With r2SCAN+rVV10, we obtain for boron sulfide (B2S3) (space group P21/c, No. 14) a heat of formation of -0.48 eV atom⁻¹. Experiment gives it a formation enthalpy of -60.3 kcal/mol (298.15 K, crystalline). Calculations on In3Ca (space group P63/mmc, No. 194) with r2SCAN+rVV10 yield a heat of formation of -0.41 eV atom⁻¹. Calculations on ordered BaHf0.125Ti0.875O3 (space group I4mm, No. 107) with r2SCAN+U yield a heat of formation of -3.45 eV atom⁻¹. With DFT-r2SCAN, we obtain for ZnErAsSe (space group P4/nmm, No. 129) a heat of formation of -1.18 eV atom⁻¹. Calculations on AlNb4C2 (space group P63/mmc, No. 194) with DFT-r2SCAN yield a heat of formation of -0.60 eV atom⁻¹. Calculations on MgZnTeSe (space group R3m) with DFT-HSE06 yield a heat of formation of -0.99 eV atom⁻¹. With DFT-r2SCAN, we obtain for double perovskite YBa2SbO6 a heat of formation of -2.95 eV atom⁻¹. Calculations on YSBr (space group Pmmn) with r2SCAN+D4 yield a heat of formation of -2.32 eV atom⁻¹. With r2SCAN+rVV10, we obtain for Ga2CuTe4 (space group I-4, No. 82) a heat of formation of -0.28 eV atom⁻¹. With r2SCAN+rVV10, we obtain for AlAgTeSe (space group I212121, No. 24) a heat of formation of -0.54 eV atom⁻¹. With r2SCAN+rVV10, we obtain for BiInAu (space group R-3m, No. 166) a heat of formation of -0.14 eV atom⁻¹. With r2SCAN+rVV10, we obtain for MnPt7 (space group Fm-3m) a heat of formation of -0.27 eV atom⁻¹.